Crystal  Functional  Interface energy [J/m²]
PdPb2 on ZnO(0001)  DFT (r2SCAN)  1.03
GaSb(001) covered by MoSi2  DFT (r2SCAN)  2.00
Ba on InGaAs2(110)  DFT (r2SCAN)  -2.57
Ti2In5 on diamond(001)  DFT (r2SCAN)  3.63
YAs on ZnTe(110)  DFT (r2SCAN)  0.26
Si(111) covered by LaIr2  DFT (r2SCAN)  -0.46
β-Ga2O3(100) covered by RhTe2  DFT (r2SCAN)  1.11
GaSb(110) covered by TiPt8  DFT (r2SCAN)  -0.42
Si(111) covered by NiSi, with interfacial Te  DFT (r2SCAN)  1.27
InGaAs2(001) covered by Cu  DFT (r2SCAN)  1.02
Si(001) covered by α-FeSi2, with interfacial Sb  DFT (r2SCAN)  1.21
diamond(111) covered by LaC2  DFT (r2SCAN)  3.47
4H-SiC(0001) covered by NiSi  DFT (r2SCAN)  1.93
IrSi on AlN(10-10)  DFT (r2SCAN)  2.26
ZnO(000-1) covered by TiCr2  DFT (r2SCAN)  -2.70
Si(001) covered by Er5Si3, with interfacial Al  DFT (r2SCAN)  0.53
GaAs(110) covered by RhGa  DFT (r2SCAN)  1.04
diamond(111) covered by WB  DFT (r2SCAN)  3.79
Ge(001) covered by Ti3Ga  DFT (r2SCAN)  0.21
Zr3Si2 on Si(111), with segregated S  DFT (r2SCAN)  0.29
ZnO(0001) covered by Pd2Ge  DFT (r2SCAN)  1.41
SiGe(110) covered by Ta2C  DFT (r2SCAN)  1.24
MoNi3 on β-Ga2O3(100)  DFT (r2SCAN)  2.22
ScNi on 6H-SiC(000-1)  DFT (r2SCAN)  1.10
RuO2 on c-BN(110)  DFT (r2SCAN)  -0.88
Si(001) covered by MoNi3  DFT (r2SCAN)  -0.33
AlN(0001) covered by α-FeSi2  DFT (r2SCAN)  1.65
WIr on N-terminated diamond(001)  DFT (r2SCAN)  3.60
4H-SiC(000-1) covered by HfC  DFT (r2SCAN)  1.71
AlSb(110) covered by Os  DFT (r2SCAN)  1.47
VGe2 on Si(111)  DFT (r2SCAN)  0.92
GaN(000-1) covered by VNi2  DFT (r2SCAN)  1.92